First-principles data

K4HClBr2 [P2/m] | r2SCANh | theoretical band gap 4.86 eV
Co2TaTi(110) surface [P4/mmm], film thickness 6.0 Å | HSEsol | work function 4.39 eV